Simulation summary

With evGW0@r2SCAN, we obtain for As substituting for Sb in InAlPSb (P2221) (25% As) (remark: doubtful: differences from other cells or methods may come from unequal k-meshes, smearings or other settings) a calculated widest gap in the density of states around EF of 0.949 eV and a calculated highest occupied to lowest unoccupied eigenvalue gap of 0.949 eV.